First-principles data

1. spinel Lu₂FeS₄, Se dopant on a S site, substituted fraction x = 1/16: vdW-DF-C09 (remark: doubtful: it includes the strain energy of another functional's geometry) substitution energy 0.72 eV
2. Cr₅Al in Cmmm: BLYP (remark: doubtful) calculated band gap 0.00 eV
3. Cs₃NaAu₂As₂ in Pm: DFT-PBEsol calculated band gap 0.78 eV
4. Cs₄BiSbO₅ in Cm: MACE-MPA-0+D3(BJ) (machine-learned potential) energy of formation -1.60 eV per atom
5. CaCu₂Ge(10-10) surface in P6₃/mmc, 3.6 Å thin film: DFT-PBEsol surface energy 1.38 J/m²
6. Cu₂SbPS₆ in Cm: DFT-PBEsol (remark: doubtful: the gap is so narrow that the bands may be inverted) mean electron mass 1.10 electron masses
7. HgZn7Se8 in Pm: DFT-HSE06 calculated widest gap near the Fermi level 1.752 eV, calculated gap between filled and empty levels 1.752 eV
8. ZrGe₂O₆ in C2/c, Sn dopant on a Zr site, substituted fraction x = 1/4: DFT-PBEsol substitution energy 5.59 eV
9. Nb₄MoGe₃(101) surface in I4/mcm, 6.8 Å thin film: DFT-PBEsol density of states within about 0.2 eV of the Fermi level 0.693 states/eV per atom
10. Sc₂AlInN₄ in Pm: DFT-PBEsol static permittivity 12.2
11. V2MoSi in Ama2, neutral Si vacancy, 32-atom cell, from the pure elements: PET-OMat-S (machine-learned potential) defect formation energy 4.66 eV
12. Ga₃Bi(10-10) surface in P6₃/mmc, 11.4 Å thin film: PET-OMAD-S (machine-learned potential) surface energy 0.34 J/m²
13. GeSi3C3Sn in C2, neutral Sn-on-Si antisite (next to 2 C), 32-atom cell: DFT-HSE06 largest shift of a host atom 0.224 Å
14. majindeite (Mg₂Mo₃O₈), Te dopant on a Mg site (4-fold site), substituted fraction x = 1/4: DFT-HSE06 (remark: doubtful: this method may have relaxed the cell to another structure than the given one) calculated widest gap near the Fermi level 0.779 eV, calculated gap between filled and empty levels 0.000 eV
15. LaZnSbO in R-3m: SOGGA11-X calculated widest gap near the Fermi level 2.253 eV, calculated gap between filled and empty levels 2.253 eV
16. Pt₄Ni₃Sn in I4/mmm: SevenNet-0 (machine-learned potential) lowest optical phonon at the zone centre (negative if imaginary) 70.17 cm⁻¹
17. Cu₂HgSiTeS₃ in Cm: PET-OMAD-S (machine-learned potential) transverse speed of sound in a polycrystal 2.087 km/s, elastic Debye temperature 254.1 K
18. PdBi₂MnO₆ in R3, Cr dopant on a Mn site, substituted fraction x = 1/4: MS-B86bl (remark: not the ground state; doubtful: the moment doesn't fit the electron count, so bands are partly filled on this k-mesh) net spin moment of the cell 10.26 μB, largest spin moment on one atom 3.001 μB
19. Ba₂GaSe(001) surface in Cmcm, 9.0 Å thin film: SG4 density of states within about 0.2 eV of the Fermi level 0.430 states/eV per atom
20. Ti₄RuNi₃Si₄ in Pm, neutral Ru-on-Ti antisite (site 1 of 4), 24-atom host supercell, chemical potentials taken from the elemental phases: WC (remark: doubtful: it includes the strain energy of another functional's geometry) defect formation energy 0.92 eV
21. AgInBi in Immm: PET-OMAD-S (machine-learned potential) volume 24.1 Å³ per atom
22. Ti₅Mo₃(110) surface in P4/mmm, 9.0 Å thin film: DFT (LDA) density of states within about 0.2 eV of the Fermi level 1.446 states/eV per atom
23. Y₃Pd₂(100) surface in P4/mbm, 15.4 Å thin film: optB88-vdW (remark: doubtful: it includes the strain energy of another functional's geometry) surface energy 1.34 J/m²
24. Nb2CrFe3 in P63/mmc, (10-10) surface, 12.5 Å film: BEEF-vdW (remark: doubtful) density of states within about 0.2 eV of the Fermi level 1.450 states/eV per atom, spin polarisation near the Fermi level -11.37 %, largest spin moment on one atom 2.000 μB